Computed values

HSE run on V3CuO9 (P-6c2) finished: theoretical band-gap energy = 2.23 eV
r²SCAN run on W5V7Hf7RhO48 (P1) finished: theoretical band-gap energy = 2.18 eV
HSE run on InCuCoNb (F-43m) finished: theoretical band-gap energy = 0.00 eV
r²SCAN run on NbCo6Te3 (P6_3/m) finished: theoretical band-gap energy = 0.00 eV